DFT results

r²SCAN run on NbFeAs in #189 (remark: not the ground state; doubtful: it relaxed to a cell whose proportions differ from the given one's by over 8%) finished: aggregate compressional wave velocity V_P = 5.829 km/s, transverse acoustic velocity v_T in polycrystalline form = 3.028 km/s, elastic Debye temperature θ_D = 413.3 K
MACE-MPA-0 (machine-learned potential) run on Ni4CuIn in #216 finished: aggregate compressional wave velocity V_P = 4.941 km/s, transverse acoustic velocity v_T in polycrystalline form = 2.420 km/s, elastic Debye temperature θ_D = 346.4 K
PET-MAD-S 1.6 (machine-learned potential) run on Cu3SbS4 in P-43m finished: aggregate compressional wave velocity V_P = 2.714 km/s, transverse acoustic velocity v_T in polycrystalline form = 1.634 km/s, elastic Debye temperature θ_D = 195.1 K
PET-OMAD-S (machine-learned potential) run on AgBC4N4 in P-43m finished: aggregate compressional wave velocity V_P = 4.753 km/s, transverse acoustic velocity v_T in polycrystalline form = 1.102 km/s, elastic Debye temperature θ_D = 141.8 K